Computed values

Q: What does rev-vdW-DF2 give for an ordered monolayer of the sulfonic acid C8H18O3S (R-SO3H → RSO3* + ½ H2, R = octyl) on Ru(0001) (clean surface) (surface density 3.97 molecules per nm², 1 in each cell) (remark: this kind of calculation missed its lab check)?
A: The monolayer thickness (from the uncoated surface's top atom to the molecules', not counting H) is 10.4 Å.

Q: What does rev-vdW-DF2//r2SCAN+rVV10 give for SiCl2 adsorbed on the clean m-HfO2(-111) surface (coverage 0.76 × 10¹⁴ cm⁻², molecular state) (remark: not checked against measurements; a bond of the surface opens)?
A: The adsorption energy (negative if bound) is -0.88 eV.

Task: estimate the PBEsol result for a periodic (110) heterostructure of alternating SrTiO3 and SrZrO3 perovskite layers (alternating blocks of 1 and 1 cation layers, unstressed cell, SG P21) (remark: not checked against measurements).
Answer: lowest zone-center optical phonon (40-atom cell, no LO-TO splitting) 64 cm-1 and highest zone-center optical phonon (40-atom cell, no LO-TO splitting) 804 cm-1

Task: estimate the r2SCAN+rVV10 result for P42/nmc tetragonal HfO2 containing 6.25% cerium on the metal sites (epitaxially strained to the (111) plane of the polar phase at +3% biaxial strain, in its own lowest-energy orientation, single Hf30Ce2O64 SQS) (remark: the tetragonal cell is distorted, and is tetragonal only on average).
Answer: density 10.097 g/cm³ and effective polar phonon frequency 279 cm-1

Q: What does r2SCAN give for N on O's site in amorphous InGaZnO4 (cooled at 270 K/ps) (charge -1, as a nitride ion, with N bonded to Ga at 1.93 Å, Zn at 1.96 Å, In at 2.12 Å, In at 2.23 Å) (remark: a learned potential made the glass)?
A: The highest harmonic wavenumber of the defect's atoms, with the host held is 652 cm-1 and the Bader charge of that N is -1.59 e.

Q: What does HSE06 on r2SCAN+rVV10 geometries give for B3 (zinc blende) Al0.75Sc0.25N containing 12.5 at.% substitutional Be (cation-site basis) and 4.17% compensating V_N (N-site basis) (stress-free, Al30Sc12Be6N46 SQS supercell, one configuration) (remark: not checked against measurements)?
A: The highest filled level relative to the wurtzite phase's (aligned at the anions) is -0.12 eV and the lowest empty level relative to the wurtzite phase's (aligned at the anions) is -0.56 eV.

Q: What does DD-PBE0 on HSE06 geometries give for C on O's site in monoclinic ZrO2 (P21/c) (charge +2, spin 1, on the O site with 3 Zr at a mean 2.09 Å, about C1 symmetry, nucleus: Zr with 6 O at 2.03 to 2.19 Å and 1 C at 2.40 Å, 2.4 Å from the atom with the most spin) (remark: this charge is never the stable one; the ground state is unsure; the isotropic part is numerically unsure by about 3 MHz; the isotropic part lacks core polarization)?
A: The isotropic ⁹¹Zr hyperfine coupling a is 8.23 MHz.

Task: estimate the transition-state theory on r2SCAN+rVV10 result for the reaction HfCp2Cl2 → Hf(C5H5)Cl2* + C5H5* (HfCp2Cl2 = dichlorobis(cyclopentadienyl)hafnium) on bare Cu(111) (0.88 nm² cell, gas at 10 Pa) (remark: this method missed its lab check on sticking probabilities; a higher saddle may lie on the way; crowded by its periodic images; the saddle covers only part of the step).
Answer: Arrhenius activation energy of the reaction from the adsorbed state (250 °C) 0.75 eV, log10 of the prefactor of the reaction from the adsorbed state in s⁻¹ (250 °C) 12.4, log10 of the rate constant of the reaction from the adsorbed state in s⁻¹ (250 °C) 5.3, log10 of the reverse rate constant in s⁻¹ (250 °C) 2.4 and log10 of the forward rate per site in s⁻¹, ignoring the reverse reaction (250 °C) 0.8

Q: What does ωB97M-V//ωB97X-D3(BJ) give for BCl(g) + e⁻ → B⁻(g) + Cl(g) (remark: not checked against measurements)?
A: The thermochemical threshold energy at 0 K is 5.02 eV.

Q: What does B3LYP-D4/C-PCM give for the third transition state in the aqueous cleavage of the Si-Si bond of SiF2-Si on an edge of a ten-atom cage cut from silicon and capped with H, as on a (100) face (a cluster model of silicon) by OH⁻ (3 further explicit waters, etchant at 1 mol/L, associative path; at this point: H transfer)?
A: The Si-Si distance (bond to the leaving group) is 4.159 Å and the magnitude of the imaginary frequency is 714 cm-1.

Q: What does r2SCAN+rVV10 give for an inhibitor layer of 1,3-dimethylimidazol-2-ylidene (bound by IMe → C5H7N2* + ½ H2) on bare TiN(100) (1.78 nm² cell, 0.6 molecules per nm²)?
A: The mean length of the C-Ti bonds to the surface is 2.23 Å, the mean Bader charge of a molecule's largest adsorbed fragment is -0.56 e and the change in the cell's dipole moment from the uninhibited surface (positive if its positive end points outward) is 0.34 e Å.

Task: estimate the PBEsol ΔSCF on r2SCAN+rVV10 geometries result for a Si atom (in H6NSi3; bonded to 2 H and N, and to O of the surface; one of 2 alike) of reacted trisilylamine (split into H6NSi3 (on Mo and O) and 3 × H (on Mo)) on half-monolayer (2×1) phase of O in triply coordinated sites on Mo(110) (surface coverage 0.89 nm⁻²) (remark: not checked against measurements; other products may be lower).
Answer: core-level Si 2p3/2 binding-energy shift (relative to Si bonded to 3 H and N in gaseous SiH3(NSi2H6), after adding the adsorbate-free surface's work function) -0.42 eV